DFT results

At the DFT (r2SCAN) level, an O atom (of a hydroxyl; neighbours Zn at 1.93 Å (which has 4 O), In at 2.25 Å (5 O), In at 2.33 Å (4 O); H at 0.973 Å; 0.97 Å from the defect) at interstitial H (charge -1; as a hydroxyl; nearest metals Zn at 2.4 Å, Ga at 2.6 Å, In at 2.6 Å, In at 2.9 Å and Zn at 3.2 Å) in glassy InGaZnO4 (remark: such values missed their lab check; a learned potential made the glass; it may ionize in a larger cell; metals trap two of the electrons, and in HSE06 such forms are almost never as stable as charge +1; includes a lasting rearrangement of the glass) shows a ¹⁷O quadrupole coupling constant (C_Q) of -5.95 MHz and an EFG tensor asymmetry of 0.53.